Crystal  Space group  Case  Method  Remark  Result
Zr6Ru5Pd  Immm  (001) facet, 20.7 Å thin film  HSE06 hybrid DFT  -  computed VBM–CBM gap 0.00 eV
Ba2MgCu3As4  P-4m2  neutral Cu vacancy (5-fold site), 30-atom cell, μi = μi(pure element)  HSE06 hybrid DFT  doubtful: it includes the strain energy of another functional's geometry  formation energy E_f 0.88 eV